According to r2SCAN+D3(BJ), a neutral Nb-on-In antisite in Nb3In (P4/mmm) (32-atom cell) has a DOS within ~0.4 eV of E_F of 0.689 states/eV per atom.